{"formula": "Li4Mn3O7", "sg": "P1", "xc": "DFT (r2SCAN)", "formation energy from the elements [eV per atom]": -2.19}
{"formula": "orthorhombic CoGeN2", "sg": "#33", "xc": "DFT (r2SCAN)", "theoretical density [g cm⁻³]": 5.92, "decomposition energy (negative if stable) [meV atom⁻¹]": 18, "E_coh per atom [eV per atom]": 4.63}
{"formula": "rhombohedral TlRuO3", "sg": "#167", "xc": "DFT (r2SCAN)", "largest site-resolved magnetic moment [μ_B]": 1.35, "J_s [T]": 0.00, "energy by which FM order is favored over the best competing order [meV per magnetic atom]": -253}
{"formula": "hexagonal BaMgOTe", "sg": "#186", "xc": "HSEsol", "calculated direct gap E_g^dir [eV]": 3.63, "theoretical density [g cm⁻³]": 4.79, "decomposition energy (negative if stable) [meV atom⁻¹]": 388}
{"formula": "NbReO4Cl4", "sg": "C2", "xc": "r2SCAN+rVV10", "V/N [Å³ per atom]": 20.9}
{"formula": "Ba3MnTc2O9", "sg": "R-3m", "xc": "r2SCAN+U", "formation energy from the elements [eV per atom]": -2.51}
{"formula": "orthorhombic BeB2C2", "sg": "#59", "case": "compare: elements", "xc": "RPBE", "V_0 (RPBE) [Å³ per atom]": 7.99, "E_form (GGA-RPBE) [eV per atom]": -0.083}
{"formula": "monoclinic (NH4)2Se4", "sg": "#5", "xc": "DD-RSH-CAM with spin-orbit coupling", "calculated band gap E_g [eV]": 2.82}
{"formula": "rhombohedral LiSn", "sg": "#166", "xc": "DFT (r2SCAN)", "theoretical density [g cm⁻³]": 5.13, "decomposition energy (negative if stable) [meV atom⁻¹]": 24, "E_coh per atom [eV per atom]": 2.72, "density of states at the Fermi level [per eV per atom]": 0.14}
{"formula": "orthorhombic Cs2MoO4", "xc": "an optimally tuned hybrid (PBE-based, with a spin-orbit correction)", "calculated difference between the minimum direct gap and the fundamental gap with the optimally tuned hybrid functional [eV]": 0.01}
{"formula": "monoclinic ThOs2O6", "sg": "#11", "xc": "DFT (r2SCAN)", "V/N [Å³ per atom]": 12.3}
{"formula": "orthorhombic Rb2MgH4", "sg": "#62", "xc": "DFT (r2SCAN)", "theoretical density [g cm⁻³]": 2.31, "decomposition energy (negative if stable) [meV atom⁻¹]": 27, "E_coh per atom [eV per atom]": 2.09}